Computed values

With r²SCAN, we obtain for Ag14AuAs in Amm2 a 4d-projected electron count per Ag site in the occupied bands of 9.9, a mean energy of the filled silver 4d states measured from the Fermi level of -4.72 eV, a 5d-projected electron count per Au site in the occupied bands of 9.8, a mean energy of the filled gold 5d states measured from the Fermi level of -4.40 eV, a 4s-projected electron count per As site in the occupied bands of 1.9 and a mean energy of the filled arsenic 4s states measured from the Fermi level of -10.83 eV. Calculations on SrBi2Se4 in R-3m with r2SCAN+rVV10 yield a 6s-projected electron count per Bi site in the occupied bands of 2.0, a bismuth 6s band centre (filled states only, valence band top at zero) of -10.36 eV, a 6p-projected electron count per Bi site in the occupied bands of 2.3, a 4p-projected electron count per Se site in the occupied bands of 4.8 and a selenium 4p band centre (filled states only, valence band top at zero) of -2.19 eV. With r²SCAN, we obtain for Y2Au4Ga3Al in P-4m2 a 4d-projected electron count per Y site in the occupied bands of 2.0, a mean energy of the filled yttrium 4d states measured from the Fermi level of -2.37 eV, a 5d-projected electron count per Au site in the occupied bands of 9.5, a mean energy of the filled gold 5d states measured from the Fermi level of -5.42 eV, a 4s-projected electron count per Ga site in the occupied bands of 1.2 and a mean energy of the filled gallium 4s states measured from the Fermi level of -6.99 eV. Calculations on Ni2SbSe3 in R-3m with r2SCAN+rVV10 yield a 4p-projected electron count per Se site in the occupied bands of 4.4 and a mean energy of the filled selenium 4p states measured from the Fermi level of -3.94 eV. With r²SCAN, we obtain for Li2SbPO2F6 in P1 a 2p-projected electron count per O site in the occupied bands of 5.0, an oxygen 2p band centre (filled states only, valence band top at zero) of -2.73 eV, a 2p-projected electron count per F site in the occupied bands of 5.6 and a fluorine 2p band centre (filled states only, valence band top at zero) of -3.99 eV. With r2SCAN+rVV10, we obtain for β-potassium ditelluride in P6_3/mmc a 3p-projected electron count per K site in the occupied bands of 6.0, a potassium 3p band centre (filled states only, valence band top at zero) of -13.95 eV, a 5s-projected electron count per Te site in the occupied bands of 1.8, a tellurium 5s band centre (filled states only, valence band top at zero) of -10.23 eV, a 5p-projected electron count per Te site in the occupied bands of 4.8 and a tellurium 5p band centre (filled states only, valence band top at zero) of -1.67 eV. Calculations on MnCoGa2 in P4/mmm with r²SCAN yield a 4p-projected electron count per Ga site in the occupied bands of 2.5 and a mean energy of the filled gallium 4p states measured from the Fermi level of -4.26 eV. Calculations on Ba2ZnGa2 in Immm with r²SCAN yield a 5p-projected electron count per Ba site in the occupied bands of 6.0, a mean energy of the filled barium 5p states measured from the Fermi level of -14.19 eV, a 3d-projected electron count per Zn site in the occupied bands of 9.9, a mean energy of the filled zinc 3d states measured from the Fermi level of -7.37 eV, a 4s-projected electron count per Ga site in the occupied bands of 1.6 and a mean energy of the filled gallium 4s states measured from the Fermi level of -5.79 eV. With r2SCAN+rVV10, we obtain for Y8InS4 in I4/m a 4d-projected electron count per Y site in the occupied bands of 2.1, a mean energy of the filled yttrium 4d states measured from the Fermi level of -2.16 eV, a 5s-projected electron count per In site in the occupied bands of 1.2, a mean energy of the filled indium 5s states measured from the Fermi level of -5.53 eV, a 5p-projected electron count per In site in the occupied bands of 2.5 and a mean energy of the filled indium 5p states measured from the Fermi level of -1.71 eV. Calculations on CaNiPtGe2 in I-4m2 with r²SCAN yield a 4p-projected electron count per Ge site in the occupied bands of 3.2 and a mean energy of the filled germanium 4p states measured from the Fermi level of -3.73 eV. Calculations on LiMnH4P4O14 in P-1 with r2SCAN+U+rVV10 yield a 2p-projected electron count per O site in the occupied bands of 5.0 and an oxygen 2p band centre (filled states only, valence band top at zero) of -3.45 eV. With r2SCAN+rVV10, we obtain for NpHIBr in R3m a 6d-projected electron count per Np site in the occupied bands of 2.0, a 5f-projected electron count per Np site in the occupied bands of 4.2, a neptunium 5f band centre (filled states only, valence band top at zero) of -0.15 eV, a 1s-projected electron count per H site in the occupied bands of 1.1, a hydrogen 1s band centre (filled states only, valence band top at zero) of -3.35 eV and a 5p-projected electron count per I site in the occupied bands of 5.1. With r²SCAN, we obtain for Co5IrGa6 in Cmmm a 4p-projected electron count per Ga site in the occupied bands of 2.3 and a mean energy of the filled gallium 4p states measured from the Fermi level of -4.71 eV. With r2SCAN+rVV10, we obtain for SbAt3Cl8 in P-1 a 5s-projected electron count per Sb site in the occupied bands of 1.3, an antimony 5s band centre (filled states only, valence band top at zero) of -11.43 eV, a 5p-projected electron count per Sb site in the occupied bands of 2.2, a 6p-projected electron count per At site in the occupied bands of 4.5, an astatine 6p band centre (filled states only, valence band top at zero) of -2.10 eV and a 3p-projected electron count per Cl site in the occupied bands of 5.4. With r²SCAN, we obtain for NaBeBO3 in P-1 a 2p-projected electron count per B site in the occupied bands of 1.1, a boron 2p band centre (filled states only, valence band top at zero) of -4.71 eV, a 2p-projected electron count per O site in the occupied bands of 5.0 and an oxygen 2p band centre (filled states only, valence band top at zero) of -2.97 eV. With r2SCAN+rVV10, we obtain for Ba4RhAuZn2 in P-6m2 a 5p-projected electron count per Ba site in the occupied bands of 6.0, a mean energy of the filled barium 5p states measured from the Fermi level of -14.31 eV, a 4d-projected electron count per Rh site in the occupied bands of 9.0, a mean energy of the filled rhodium 4d states measured from the Fermi level of -1.86 eV, a 5d-projected electron count per Au site in the occupied bands of 9.8 and a mean energy of the filled gold 5d states measured from the Fermi level of -4.98 eV.